PBEsol predicts that rutile NbO<sub>2</sub> (P4<sub>2</sub>/mnm) has a density of states within about 0.4 eV of the Fermi energy of 0.466 states/eV per atom.

HSE06 predicts that ordered LaAuAl<sub>0.5</sub>In<sub>0.5</sub>Ga<sub>2</sub> (Pmm2) (1 + 1 superlattice) has a density of states within about 0.4 eV of the Fermi energy of 0.227 states/eV per atom.

LDA gives ordered CoSi<sub>0.5</sub>Ge<sub>0.5</sub> (C2/m) (2 + 2 superlattice) a density of states within about 0.4 eV of the Fermi energy of 0.669 states/eV per atom.

SCAN+rVV10 gives HfPtNi<sub>4</sub> (F-43m) a density of states within about 0.4 eV of the Fermi energy of 0.925 states/eV per atom.

PBEsol predicts that ordered NbAl<sub>0.5</sub>Ga<sub>0.5</sub> (P2/c) (2 + 2 superlattice) has a density of states within about 0.4 eV of the Fermi energy of 0.356 states/eV per atom.

TASK gives IrCd2Sn2 (P4/nbm) (2 + 2 superlattice) a density of states within about 0.4 eV of the Fermi energy of 0.441 states/eV per atom.

r2SCAN gives HfZr<sub>3</sub>Ti<sub>3</sub>In (P-6m2) (1 + 1 superlattice) a density of states within about 0.4 eV of the Fermi energy of 1.018 states/eV per atom.

mTASK predicts that Ta4Al3Si3 (P2/c) (2 + 2 superlattice) has a density of states within about 0.4 eV of the Fermi energy of 0.352 states/eV per atom.